DFT results

Cu2 Pd3 W1 (P4/mmm) / r2SCAN meta-GGA / shortest Pd–Cu bond length: 2.59 Å / shortest W–Pd bond length: 2.75 Å